Computed values

Task: estimate the PBEsol result for Nb<sub>2</sub>W<sub>3</sub>C<sub>2</sub>N<sub>3</sub> (space group #156).
Answer: phonon-limited resistivity at 300 K 29.9 μΩ cm

Task: estimate the PBEsol result for Cd4SSe2Te (space group P-4m2).
Answer: hole mass (harmonic mean over directions) 0.146 m_e, shear modulus (Hill average) 15.58 GPa, Young's modulus (Hill average) 42.49 GPa, elastic constant C11 79.31 GPa and elastic constant C12 32.60 GPa

Task: estimate the SG4 result for Nb2WMo (space group C2/m).
Answer: density of states within about 0.2 eV of the Fermi level 0.636 states/eV per atom and mean Fermi velocity 7.080 10⁵ m/s

Q: What does r2SCAN give for Ca<sub>2</sub>MgTe<sub>3</sub> (space group #164)?
A: The volume is 30.4 Å³ per atom.

Task: estimate the PBEsol result for Pd<sub>3</sub>NiSi<sub>2</sub> (space group #115).
Answer: elastic constant C11 261.9 GPa, elastic constant C12 138.7 GPa, elastic constant C13 137.0 GPa, elastic constant C33 282.6 GPa, elastic constant C44 53.39 GPa and Drude plasma energy (mean over directions) 6.219 eV

Task: estimate the PBEsol result for CaMg<sub>5</sub>Se<sub>6</sub> (space group #12) (-1% isotropic strain within the (100) plane).
Answer: volume 20.8 Å³ per atom

Q: What does rVV10 give for GeBiTe<sub>2</sub>Se (space group #5) (+1% isotropic strain within the (001) plane)?
A: The lowest optical phonon at the zone centre (negative if imaginary) is 19.98 cm⁻¹.

Task: estimate the PBEsol result for ScInS<sub>3</sub> (space group #11) (remark: doubtful: it relaxed to a cell whose proportions differ from the given one's by over 8%).
Answer: formation energy -1.25 eV per atom